- zinc-blende ZnS [F-43m], Cl on S's site next to a vacancy of Zn, charge -1, atom: S with 3 Zn at 2.26 to 2.27 Å, 2.2 Å from the defect: r2SCAN ΔSCF (remark: such values missed their lab check, which had only other elements) S 2p core-electron binding energy shift (ΔCEBE) relative to the pristine lattice -1.23 eV, initial-state S 2p binding-energy shift with respect to the pristine crystal -1.29 eV, final-state contribution to the S 2p core-level shift relative to the perfect crystal 0.06 eV
- Mo3Al [#223], neutral molybdenum vacancy (VMo): optB86b-vdW on r2SCAN geometries (remark: not checked against measurements) E_form vs. elemental bulk Mo 3.20 eV
- purple gold [#225], vacancy-assisted silver migration, replacing aluminum, with an aluminum-site vacancy as its partner: PBEsol on r2SCAN geometries (remark: not checked against measurements) impurity–vacancy binding energy (positive if attractive) 0.08 eV
- the reaction Ir(EtCp)(cod)* + O* → Ir(cod)* + cyclo[C(CH2CH3)(O)CHCHCHCH]* on Ir(211), cod: 1,5-cyclooctadiene: rev-vdW-DF2 (remark: the saddle is only one stage's, and another may be higher; the barrier may be far too high, as the path may not begin at the reactant's lowest pose; DFT didn't follow the whole path) stretched Ir-C bond length in the TS geometry (bond breaking) 2.30 Å, forming C-O bond distance at the TS 2.15 Å, magnitude of the TS imaginary frequency with the slab atoms held fixed 199 cm^-1, q_ads(TS), net Bader charge -0.75 e, change in forward activation energy on including zero-point energy -0.01 eV
- zirconium diboride [#191], Rh impurity, Δμi ≤ 0 and vacancy E_f ≥ 0 as the only bounds on the rich limits, no limits from other compounds: RPBE on r2SCAN geometries (remark: not checked against measurements; may not be converged with the cell's size; this route is in doubt) equilibrium interstitial diffusion activation energy Q in the Zr-rich limit, measured from its lowest-energy site 7.56 eV, equilibrium interstitial diffusion activation energy Q in the B-rich limit, measured from its lowest-energy site 8.68 eV
- H at an interstitial site in amorphous In-Ta oxide (In:Ta = 5:1 at. ratio), mean over 3 sites with 1 In + 1 Ta around the site, Fermi level at the conduction band minimum, against ½H2: HSE06 (remark: a learned potential made the glass; not checked against measurements; single trapped electrons weren't searched, and may be lower in hybrids) E_form at charge -1 (only hydride sites included at charge -1) 1.12 eV
- zincite (zinc(II) oxide), bromine-for-oxygen substitution (BrO), charge state +1, free-carrier scattering neglected, defect concentration 1 × 10²⁰ cm⁻³: r2SCAN + T-matrix and Boltzmann transport (remark: this method missed its lab check on dopants that give free carriers; the defect's scattering is probably a little low) κ_lat perpendicular to c at room temperature 28.8 W/(m K), phonon thermal conductivity parallel to the c-axis at room temperature 32.7 W/(m K)
- Ti(NMe2)4 adsorbed on bare θ-TaN(0001), ending in Ta, coverage 1.12 per nm², reacted: split into TiC8H23N4 (on Ta) and H (on Ta), 2 C-H bonds opened and 1 Ti-H bond formed: rev-vdW-DF2 (remark: the same calculation in r2SCAN+rVV10 missed its lab check; the surface is metastable, as it has a lower form; other products may be lower) energy change on reactive adsorption of the gas-phase molecule (negative if exothermic) -5.54 eV
- freestanding ZrO2 membrane with (001) faces and 6 cation layers, derived from the polar oIII polymorph (Pca2_1), polar axis along c, 1×2 supercell (53 Å²) with 2 OH⁻ adsorbed on the positive surface and 2 H⁺ on the negative surface, 2 Nd substituting for Zr and 1 oxygen vacancy, dopants in the outermost cation layer of the positive polar surface: LDA on r2SCAN+rVV10 geometries (remark: not checked against measurements; includes a lasting rearrangement of the host; sensitive to the arrangement of H) change in vacuum-level discontinuity on dopant incorporation (surface with positive polarization charge minus surface with negative polarization charge) -0.31 eV
- the gas-phase oxygen transfer Co(CH2CHCH2)(CO)2 + N2O → CoO(CH2CHCH2)(CO)2 + N2: transition-state theory with Eckart tunneling on ωB97M-V//ωB97X-D3(BJ) (remark: this method missed its lab check on rates; needs a change of spin, so may be far slower; another path, which needs no crossing of spins, may set the rate; a far lower saddle may exist) triplet-channel log_10(reaction probability per collision) at 100 °C and p → ∞ -15.8, triplet-channel log_10(reaction probability per collision) at 200 °C and p → ∞ -13.2, triplet-channel log_10(reaction probability per collision) at 300 °C and p → ∞ -11.4, triplet-channel log_10(reaction probability per collision) at 400 °C and p → ∞ -10.1
- GaF2I + HI → GaFI2 + HF TS (protolysis, gas phase), via the spin-singlet route: ωB97X-D3(BJ) H···F separation in the nascent bond 1.44 Å, Mayer bond order between the bond-forming H and F atoms 0.19
- Nb substituting for one Ru atom at a depth of 3.0 Å in Ru(10-10): BEEF-vdW on rescaled rev-vdW-DF2 geometries (remark: the same calculation in rev-vdW-DF2 missed its lab check on pure metals) substitution energy E_sub (Nb on the Ru site, elemental solid reference states) -0.87 eV, segregation energy relative to the equivalent site 4.6 Å below the surface (negative if this site is favored) -0.25 eV
- amorphous SiO2 with 4.1 OH per nm², etch step (*O)2SiF2 + HF(g) + NH3(g) → (*O)SiF3 + *OH + NH3(g) (HF breaking the Si-O back bond, with NH3 as the proton's relay), at a site where one Si atom starts bonded to F at 1.58, F at 1.58, O at 1.59, O at 1.61 Å, 1.45 nm² cell: ωB97M-V//r2SCAN+rVV10 with a CCSD(T) cluster correction (remark: r2SCAN+rVV10 missed its lab check on barriers; a barrierless path may exist; a better way to the gas may need less; a higher saddle may lie on the way; one patch of a glass that a learned potential made; one site of one small amorphous model; the reference surface relaxed to a lower form; the saddle covers only a later part of the step; the surface is metastable, as it has a lower form) overall barrier including desorption (largest rise from any state to a later one) 1.45 eV
- hexagonal La2O3 [P-3m1], Al on La's site next to interstitial H, charge 0, spin 1/2, about C1 symmetry, nucleus: O with 4 La at 2.33 to 2.39 Å, 2.39 Å from the atom with the most spin: HSE06 (remark: this charge is never the stable one; the cell is far too small for this state) ¹⁷O A_iso -2.23 MHz, uniaxial hyperfine constant b of the oxygen-17 nucleus (A∥ = a + 2b) -4.01 MHz, ¹⁷O quadrupolar coupling constant CQ 0.91 MHz, asymmetry parameter η 0.49, net spin within the atom's Voronoi cell 0.076 electrons, p contribution to the site's PAW-sphere spin magnetisation 0.015 electrons
- zirconium orthosilicate [#141], fluorine-aluminum pair (FO–AlSi), charge -1, spin 1/2, about Cs symmetry, nucleus: O with 1 Si at 1.61 Å and 2 Zr at 2.19 to 2.21 Å, 2.21 Å from the atom with the most spin, mean of 2 alike: r2SCAN on HSE06 geometries net spin within the atom's Voronoi cell 0.034 electrons
- the gas-phase protolysis ZrF4 + CH3CH(CH3)OH → Zr(CH3CH(CH3)O)F3 + HF: PW6B95-D3(BJ)//ωB97X-D3(BJ) (remark: the same calculation in ωB97M-V missed its lab check on activation energies; the saddle lies below the separated products) ΔH‡(298 K) relative to separated reactants on the singlet surface -7.3 kJ/mol
- luzonite Ga0.75Al0.25As [#215], lead-for-aluminum substitution (PbAl), atomically ordered alloy: r²SCAN Bader charge of the Pb atom in charge state +1 0.60 e, Bader charge of the Pb atom in charge state 0 0.58 e
- CH2CH2I(ads) on F-precovered Rh(111) with an F areal density of 9.9 × 10^14 cm⁻², simulation cell of 1.01 nm² in the surface plane: rev-vdW-DF2 net charge of the adsorbed species by Bader analysis 0.62 e, adsorbate-induced work function change -1.25 eV, highest-frequency harmonic mode of the adsorbate 3047 cm^-1
- reaction SiH3Cl* → SiH3* + Cl* on Ni-terminated δ-Ni2Si(100) (axes b < a < c) precovered with 13.4 Si per nm², simulation cell of 1.05 nm² in the surface plane: RPBE//rev-vdW-DF2 (remark: not checked against measurements; the surface itself rearranges) ΔE of reaction with adsorbates at infinite separation -1.40 eV
- amorphous In-Ga oxide (In:Ga = 1:5), O atom (bonded to 1 In and 2 Ga; to 1 In and 3 Ga without the defect; 3.62 Å from the defect) at interstitial H (charge -1; as a hydroxyl; nearest metals Ga at 2.2 Å, In at 2.6 Å, Ga at 2.8 Å, Ga at 2.8 Å and Ga at 3.1 Å): HSE06 on r2SCAN geometries (remark: such values missed their lab check; a learned potential made the glass; metals trap two of the electrons, and in HSE06 such forms are almost never as stable as charge +1; includes a lasting rearrangement of the glass) ¹⁷O quadrupole coupling C_Q (eQV_zz/h) 5.82 MHz
- p(2×2)-reconstructed Ge(100) slab (initially adsorbate-free, tilted dimers) with HF added at an areal density of 3.1 nm⁻², recoil ejection of GeF from the surface, surface-normal impulse toward the vacuum on all of GeF, linked to the slab by 3 Ge–Ge bonds, its Ge located 1.66 Å below the uppermost atom, 1.28 nm² cell at 0 K: r2SCAN molecular dynamics (remark: this method missed its lab check on differences between elements' cohesive energies; a weaker kick sends it skimming sideways, and might free it in the end; the threshold for a recoil of one of its atoms alone could be quite different) threshold energy for recoil ejection 6.59 eV, minimum recoil energy for ejection over the removal energy at frozen geometry 1.30
- gas-phase protolysis InCp + CH3C(O)OH → In(CH3C(O)O) + CpH: transition-state theory with Eckart tunneling on CCSD(T)//ωB97X-D3(BJ) (remark: the same calculation in ωB97M-V missed its lab check on rates; its basis overbinds saddles with such heavy atoms, so the barrier is probably too low) log₁₀ of the second-order rate constant (cm³ molecule⁻¹ s⁻¹) in the infinite-pressure limit at 100 °C -21.6, log₁₀ of the second-order rate constant (cm³ molecule⁻¹ s⁻¹) in the infinite-pressure limit at 200 °C -20.1, log₁₀ of the second-order rate constant (cm³ molecule⁻¹ s⁻¹) in the infinite-pressure limit at 300 °C -19.1, log₁₀ of the second-order rate constant (cm³ molecule⁻¹ s⁻¹) in the infinite-pressure limit at 400 °C -18.4
- gaseous diiodosilane (SiH2I2), Si atom (bonded to 2 H and 2 I), free molecule: all-electron r2SCAN ΔSCF on r2SCAN+rVV10 geometries Si 2p3/2 binding energy shift relative to Si bonded to 4 H in gas-phase SiH4 0.85 eV
- SiO2 on Si0.75Ge0.25(001) pseudomorphic to Si, Si atom (bonded to 3 Si at 2.32 to 2.36 Å and 1 Ge at 2.39 Å; 3.9 Å from the defect's centre; 6.3 Å into the Si0.75Ge0.25 from the interface) at a Ge vacancy (charge -1; spin moment 1 μB; 6.3 Å into the Si0.75Ge0.25 from the interface) in a stack: r2SCAN ΔSCF on HSE06 geometries (remark: atoms' shifts narrowly missed their lab check; one small model of the interface; the alloy is an ordered stand-in; the mean of any spin-split line; the frozen core made Si's shifts 12% too large in test molecules) Si 2p core-level shift relative to the mean binding energy inside defect-free Si0.75Ge0.25 -0.59 eV